Within r2SCAN+rVV10, BaICl (space group Pnma) is found to have a modulus of rigidity (G) of 16 GPa and a modulus of elasticity in tension of 41 GPa.
Within r2SCAN, Y₂Ir₇ (space group R3̄m) is found to have a modulus of rigidity (G) of 88 GPa and a modulus of elasticity in tension of 234 GPa.
Li₂VIO₇ (space group P1̄) was studied in r2SCAN+U, where its modulus of rigidity (G) equals 22 GPa and its modulus of elasticity in tension equals 57 GPa.
Within r2SCAN+U, BiCo2F9 (space group C2) is found to have a modulus of rigidity (G) of 19.6 GPa and a modulus of elasticity in tension of 46 GPa.
Within r2SCAN+rVV10, NaOH (space group Pnma) is found to have a modulus of rigidity (G) of 20 GPa and a modulus of elasticity in tension of 51 GPa.
RbBaInThTe5 (space group Cmc21) was studied in r2SCAN+rVV10, where its modulus of rigidity (G) equals 13.5 GPa and its modulus of elasticity in tension equals 33.9 GPa.
Hf3ZrNi2 (space group Fmm2) was studied in PBE, where its modulus of rigidity (G) equals 24 GPa and its modulus of elasticity in tension equals 67 GPa.
Within PBE, BeBON (space group R3m) is found to have a modulus of rigidity (G) of 236 GPa and a modulus of elasticity in tension of 552 GPa.
Co₂BeSi (space group Fm3̄m) was studied in r2SCAN, where its modulus of rigidity (G) equals 138 GPa and its modulus of elasticity in tension equals 347 GPa.
Within r2SCAN, delafossite EuCuO₂ is found to have a modulus of rigidity (G) of 27 GPa and a modulus of elasticity in tension of 76 GPa.
Within r2SCAN, VCrNi₄Be₂ (space group P4/mmm) is found to have a modulus of rigidity (G) of 120 GPa and a modulus of elasticity in tension of 297 GPa.
Tl₂NiVCl₆ (space group Fm3̄m) was studied in r2SCAN+rVV10, where its modulus of rigidity (G) equals 26 GPa and its modulus of elasticity in tension equals 66 GPa.
Within r2SCAN+rVV10, Ga(SO₄)F (space group Cm) is found to have a modulus of rigidity (G) of 23 GPa and a modulus of elasticity in tension of 61 GPa.
RbNbB₂O₆ (space group Pmn2₁) was studied in r2SCAN+rVV10, where its modulus of rigidity (G) equals 29 GPa and its modulus of elasticity in tension equals 73 GPa.
Within r2SCAN, Heusler GdAu₂In is found to have a modulus of rigidity (G) of 21 GPa and a modulus of elasticity in tension of 58 GPa.
SrNi₂Ge (space group P6₃/mmc) was studied in r2SCAN, where its modulus of rigidity (G) equals 36 GPa and its modulus of elasticity in tension equals 94 GPa.
Within PBE, Ag₃O (space group P3̄1m) is found to have a modulus of rigidity (G) of 27 GPa and a modulus of elasticity in tension of 75 GPa.
Within PBE, AlSnO₂N (space group Cc) is found to have a modulus of rigidity (G) of 91.8 GPa and a modulus of elasticity in tension of 235 GPa.
Within r2SCAN+rVV10, KPt₂AlO₆ (space group P3̄1m) is found to have a modulus of rigidity (G) of 33 GPa and a modulus of elasticity in tension of 85 GPa.
LuFe₂Si₂ (space group I4/mmm) was studied in r2SCAN, where its modulus of rigidity (G) equals 69.6 GPa and its modulus of elasticity in tension equals 178 GPa.
Li₂PtGe (space group F4̄3m) was studied in r2SCAN, where its modulus of rigidity (G) equals 41 GPa and its modulus of elasticity in tension equals 107 GPa.
CsTl₂F₆ (space group Fm3̄m) (nonmagnetic calculation) was studied in r2SCAN, where its modulus of rigidity (G) equals 24 GPa and its modulus of elasticity in tension equals 63 GPa.
Within PBE, ZrIrSi (space group Pnma) is found to have a modulus of rigidity (G) of 111 GPa and a modulus of elasticity in tension of 282 GPa.
WReB₄ (space group Pmm2) was studied in r2SCAN, where its modulus of rigidity (G) equals 246.8 GPa and its modulus of elasticity in tension equals 593 GPa.
Within r2SCAN, CeGdNi₂ (space group Amm2) is found to have a modulus of rigidity (G) of 16 GPa and a modulus of elasticity in tension of 45 GPa.
Be2AlB2 (space group I4/mmm) was studied in r2SCAN, where its modulus of rigidity (G) equals 162 GPa and its modulus of elasticity in tension equals 365 GPa.
Ni₃Pt₅Al₈ (space group Pm3̄m) was studied in PBE, where its modulus of rigidity (G) equals 40 GPa and its modulus of elasticity in tension equals 111 GPa.
Tm2Ag5In (space group I41/amd) (no spin) was studied in PBE, where its modulus of rigidity (G) equals 19 GPa and its modulus of elasticity in tension equals 53 GPa.
ScFe₄P₂ (space group P4₂/mnm) was studied in r2SCAN, where its modulus of rigidity (G) equals 59 GPa and its modulus of elasticity in tension equals 153 GPa.
Within r2SCAN, La₂NiAu (space group Amm2) is found to have a modulus of rigidity (G) of 11 GPa and a modulus of elasticity in tension of 31 GPa.
KRh₂Te₂ (space group I4/mmm) (nonmagnetic calculation) was studied in r2SCAN+rVV10, where its modulus of rigidity (G) equals 21.1 GPa and its modulus of elasticity in tension equals 55.2 GPa.
CaIr₂Ge₂ (space group I4/mmm) was studied in r2SCAN, where its modulus of rigidity (G) equals 75 GPa and its modulus of elasticity in tension equals 189 GPa.